Computed values

We ran PET-OMat-S (machine-learned potential) on Fe4Co4SiGe3 in Cm and found that its shear modulus (Hill average) is 56.47 GPa, its Young's modulus (Hill average) is 151.1 GPa, its highest zone-centre vibration of the computed cell is 365.1 cm⁻¹, its energy relative to the Pm order is -1.729 meV/atom, its Poisson's ratio (Hill average) is 0.338 and its longitudinal speed of sound in a polycrystal is 5.250 km/s. We ran PET-OMat-S (machine-learned potential) on NiRuF6 in P312 and found that its shear modulus (Hill average) is 32.67 GPa, its Young's modulus (Hill average) is 83.43 GPa, its elastic constant C11 is 92.03 GPa, its elastic constant C12 is 39.24 GPa, its elastic constant C13 is 47.90 GPa and its elastic constant C33 is 111.2 GPa. When Cs4IrS4 in C2/m is calculated with DFT-r2SCAN (remark: not the ground state), the shear modulus (Hill average) is 7.34 GPa, the Young's modulus (Hill average) is 19.16 GPa, the largest spin moment on one atom is 1.379 μB, the Poisson's ratio (Hill average) is 0.305, the longitudinal speed of sound in a polycrystal is 2.449 km/s and the transverse speed of sound in a polycrystal is 1.297 km/s. We ran PET-OMat-S (machine-learned potential) on Rb2PdS2 in Cmc21 and found that its shear modulus (Hill average) is 11.19 GPa, its Young's modulus (Hill average) is 29.90 GPa, its Poisson's ratio (Hill average) is 0.336, its longitudinal speed of sound in a polycrystal is 3.346 km/s, its transverse speed of sound in a polycrystal is 1.662 km/s and its elastic Debye temperature is 182.9 K.